We ran r2SCAN with spin-orbit coupling on cubic ordered Cs₀.₅Rb₀.₅Cl in Fm3̄m and found that its split-off energy of the valence edge in r2SCAN is 0.174 eV, its spin splitting at the valence edge in r2SCAN is 0.000 meV, its Rashba coefficient of the valence edge in r2SCAN is 0.00 eV Å, its spin splitting at the conduction edge in r2SCAN is 0.000 meV and its Rashba coefficient of the conduction edge in r2SCAN is 0.00 eV Å.